Calculated properties

Calculations on Ti2NbCo8Al (Fmmm, #69) (+1% isotropic strain within the (001) plane) with DFT-PBEsol yield a volume of 11.6 Å³/atom.
Calculations on Rh4NiCu5 (P3m1) (-1% biaxial strain in the (0001) plane) with DFT-PBEsol yield a strain normal to the (0001) plane of 0.732 %.
With rev-vdW-DF2, we obtain for Zr4SnS10 (C2/m, #12) a calculated smallest direct gap of 0.846 eV.
With DFT-r2SCAN, we obtain for Ta4Nb7 (P-1, #2) (-1% isotropic strain within the (001) plane) a density of states within about 0.4 eV of the Fermi level of 1.349 states/eV per atom, an energy relative to the unstrained cell of 2.148 meV/atom and a mean in-plane stress, positive in tension of -1.893 GPa.